trigonal Bi2NiO6 (bismuth nickel oxide) (space group P-31m) / r2SCAN+U / total magnetic moment per atom: 0.00 μ_B/atom
monoclinic ordered Na0.5Li0.5FeSn2O6 (space group C2) / r2SCAN+U / total magnetic moment per atom: 0.00 μ_B/atom